DFT results

compound, symmetry, method, result
monoclinic PaScK2Se4, "P2/m, No. 10", r2SCAN+rVV10, mean Bader basin volume (K) 20.9 Å³; mean Bader basin volume (Sc) 11.6 Å³; mean Bader basin volume (Pa) 22.1 Å³; mean Bader basin volume (Se) 35.9 Å³
Li6O(PO4)Cl, F-43m, r2SCAN meta-GGA, mean Bader basin volume (Li) 3.2 Å³; mean Bader basin volume (P) 2.7 Å³; mean Bader basin volume (O) 16.9 Å³; mean Bader basin volume (Cl) 31.9 Å³
rhombohedral ZnPd12Fe6, "R-3, No. 148", r2SCAN meta-GGA, mean Bader basin volume (Fe) 11.1 Å³; mean Bader basin volume (Pd) 15.9 Å³; mean Bader basin volume (Zn) 11.5 Å³
tetragonal CrK2CsO4, "I-42m, No. 121", r2SCAN+U, mean Bader basin volume (Cs) 34.8 Å³; mean Bader basin volume (K) 20.1 Å³; mean Bader basin volume (Cr) 8.0 Å³; mean Bader basin volume (O) 18.7 Å³
PaPuV2O8, P1, r2SCAN+U, mean Bader basin volume (Pa) 14.8 Å³; mean Bader basin volume (Pu) 15.0 Å³; mean Bader basin volume (V) 7.7 Å³; mean Bader basin volume (O) 12.0 Å³
orthorhombic MnSc3C4, "Immm, No. 71", r2SCAN meta-GGA, mean Bader basin volume (Sc) 9.6 Å³; mean Bader basin volume (Mn) 12.1 Å³; mean Bader basin volume (C) 12.6 Å³
Ca3Au3In, C2/m, r2SCAN meta-GGA, mean Bader basin volume (Ca) 15.1 Å³; mean Bader basin volume (Au) 35.3 Å³; mean Bader basin volume (In) 25.4 Å³
Hf4In5Ga2, P2/m, r2SCAN meta-GGA, mean Bader basin volume (Hf) 17.3 Å³; mean Bader basin volume (In) 23.9 Å³; mean Bader basin volume (Ga) 19.2 Å³
La2Pd3AlSn4, P-4m2, r2SCAN meta-GGA, mean Bader basin volume (La) 23.5 Å³; mean Bader basin volume (Pd) 23.0 Å³; mean Bader basin volume (Al) 12.8 Å³; mean Bader basin volume (Sn) 25.0 Å³
orthorhombic GaZnCsF6, "Imma, No. 74", r2SCAN meta-GGA, mean Bader basin volume (Cs) 37.2 Å³; mean Bader basin volume (Zn) 8.5 Å³; mean Bader basin volume (Ga) 6.4 Å³; mean Bader basin volume (F) 14.2 Å³
TbCo2B2, I4/mmm, r2SCAN meta-GGA, mean Bader basin volume (Tb) 15.3 Å³; mean Bader basin volume (Co) 11.1 Å³; mean Bader basin volume (B) 10.7 Å³
C12H12BN8O4PbRe, P-1, r2SCAN+rVV10, mean Bader basin volume (Pb) 24.2 Å³; mean Bader basin volume (Re) 11.8 Å³; mean Bader basin volume (B) 1.4 Å³; mean Bader basin volume (C) 10.3 Å³; mean Bader basin volume (O) 18.2 Å³; mean Bader basin volume (N) 13.0 Å³
orthorhombic Al5Mg7Ba, "Imm2, No. 44", r2SCAN meta-GGA, mean Bader basin volume (Ba) 28.3 Å³; mean Bader basin volume (Mg) 9.9 Å³; mean Bader basin volume (Al) 35.7 Å³
tetragonal PtZr2Ge2, "P4/mbm, No. 127", r2SCAN meta-GGA, mean Bader basin volume (Zr) 14.7 Å³; mean Bader basin volume (Pt) 23.6 Å³; mean Bader basin volume (Ge) 17.9 Å³
C7H13ClOPdS, P-1, r2SCAN+rVV10, mean Bader basin volume (Pd) 18.9 Å³; mean Bader basin volume (H) 6.2 Å³; mean Bader basin volume (C) 8.8 Å³; mean Bader basin volume (O) 17.5 Å³; mean Bader basin volume (S) 19.4 Å³; mean Bader basin volume (Cl) 26.4 Å³
hexagonal InNi2Sc, "P6_3/mmc, No. 194", r2SCAN meta-GGA, mean Bader basin volume (Sc) 10.9 Å³; mean Bader basin volume (Ni) 15.7 Å³; mean Bader basin volume (In) 19.9 Å³
Sr6Co5O15, C2, r2SCAN+U, mean Bader basin volume (Sr) 16.2 Å³; mean Bader basin volume (Co) 7.1 Å³; mean Bader basin volume (O) 12.9 Å³
tetragonal ZnRh6Mo, "P4/mmm, No. 123", r2SCAN meta-GGA, mean Bader basin volume (Mo) 12.1 Å³; mean Bader basin volume (Rh) 14.7 Å³; mean Bader basin volume (Zn) 10.7 Å³
tetragonal Sn4PdRh3Ba2, "P-4m2, No. 115", r2SCAN meta-GGA, mean Bader basin volume (Ba) 25.4 Å³; mean Bader basin volume (Rh) 24.1 Å³; mean Bader basin volume (Pd) 22.2 Å³; mean Bader basin volume (Sn) 22.9 Å³
orthorhombic In2Sr3Si2, "Immm, No. 71", r2SCAN meta-GGA, mean Bader basin volume (Sr) 22.1 Å³; mean Bader basin volume (In) 32.5 Å³; mean Bader basin volume (Si) 40.0 Å³
ScHfAg, Cmcm, r2SCAN meta-GGA, mean Bader basin volume (Sc) 12.6 Å³; mean Bader basin volume (Hf) 23.9 Å³; mean Bader basin volume (Ag) 25.6 Å³
tetragonal AgCu3Sr2P4, "P-4m2, No. 115", r2SCAN meta-GGA, mean Bader basin volume (Sr) 17.2 Å³; mean Bader basin volume (Cu) 13.4 Å³; mean Bader basin volume (Ag) 18.0 Å³; mean Bader basin volume (P) 21.0 Å³
HfTaCAs, P-3m1, r2SCAN meta-GGA, mean Bader basin volume (Hf) 12.5 Å³; mean Bader basin volume (Ta) 12.5 Å³; mean Bader basin volume (C) 13.2 Å³; mean Bader basin volume (As) 21.4 Å³
Ca3Au2Bi, P-3m1, r2SCAN meta-GGA, mean Bader basin volume (Ca) 14.5 Å³; mean Bader basin volume (Au) 34.5 Å³; mean Bader basin volume (Bi) 45.2 Å³
tetragonal SnSrSb, "P4/nmm, No. 129", r2SCAN+rVV10, mean Bader basin volume (Sr) 20.6 Å³; mean Bader basin volume (Sn) 35.0 Å³; mean Bader basin volume (Sb) 46.8 Å³
monoclinic silver pyrosilicate, "P2/c, No. 13", r2SCAN meta-GGA, mean Bader basin volume (Ag) 17.6 Å³; mean Bader basin volume (Si) 2.8 Å³; mean Bader basin volume (O) 12.9 Å³
Cu3Au4Al, I4/mmm, r2SCAN meta-GGA, mean Bader basin volume (Cu) 11.0 Å³; mean Bader basin volume (Au) 19.8 Å³; mean Bader basin volume (Al) 6.2 Å³
monoclinic CaSb10O10S6, "C2/c, No. 15", r2SCAN meta-GGA, mean Bader basin volume (Ca) 11.8 Å³; mean Bader basin volume (Sb) 22.8 Å³; mean Bader basin volume (O) 14.2 Å³; mean Bader basin volume (S) 29.0 Å³
orthorhombic Ga4Rh5V, "Cmmm, No. 65", r2SCAN meta-GGA, mean Bader basin volume (V) 10.2 Å³; mean Bader basin volume (Rh) 16.6 Å³; mean Bader basin volume (Ga) 10.7 Å³
monoclinic Zn3Mg9Y, "C2/m, No. 12", r2SCAN meta-GGA, mean Bader basin volume (Y) 21.7 Å³; mean Bader basin volume (Mg) 11.1 Å³; mean Bader basin volume (Zn) 47.0 Å³
tetragonal RhInMgO4, "P4_122, No. 91", r2SCAN meta-GGA, mean Bader basin volume (Mg) 5.5 Å³; mean Bader basin volume (In) 11.3 Å³; mean Bader basin volume (Rh) 11.8 Å³; mean Bader basin volume (O) 13.7 Å³
monoclinic Cr2Lu2C3, "C2/m, No. 12", r2SCAN meta-GGA, mean Bader basin volume (Lu) 13.7 Å³; mean Bader basin volume (Cr) 10.6 Å³; mean Bader basin volume (C) 13.4 Å³